DFT results

Hf2Ni4ZnIn(10-10) surface in P-3m1, 10.8 Å thick layer | MACE-MPA-0 (machine-learned potential) | surface energy γ 2.05 J m⁻²